Crystal & Symmetry & Theory & Crystallographic density Dx [g cm⁻³] & Formation energy with respect to competing phases [meV per atom] & Cohesive energy per atom [eV per atom] \\
\hline
Na2PtTe2 & No. 36 & r2SCAN+rVV10 & 6.16 & 24 & 3.46 \\